Computed values

| Formula | Symmetry | Case | Functional | Remark | Result |
|---|---|---|---|---|---|
| BeCu2S2Se2Si | Amm2, no. 38 | m/n superlattice, m = 3, n = 3 | DFT-r2SCAN | doubtful: the cells may differ in a second way, such as a distortion that only some of them made, so their differences needn't come from the stated change | mean distance from Se to its 4 nearest neighbours 2.337 Å; mean distance from S to its 4 nearest neighbours 2.234 Å |
| S2Se2SrY2 | P2/m, no. 10 | m/n superlattice, m = 1, n = 1 | DFT-HSE06 | - | mean distance from Se to its 4 nearest neighbours 2.941 Å; mean distance from S to its 4 nearest neighbours 2.790 Å |
| AgCdCuS2Se2Sn | C2, no. 5 | m/n superlattice, m = 1, n = 1 | DFT-r2SCAN | - | mean distance from Se to its 4 nearest neighbours 2.582 Å; mean distance from S to its 4 nearest neighbours 2.458 Å |
| Se4SrY2 | P2/m, no. 10 | - | DFT-HSE06 | - | mean distance from Se to its 4 nearest neighbours 2.926 Å |
| Al2CuLiS2Se2 | C2, no. 5 | m/n superlattice, m = 1, n = 1 | DFT-HSE06 | - | mean distance from Se to its 4 nearest neighbours 2.433 Å; mean distance from S to its 4 nearest neighbours 2.329 Å |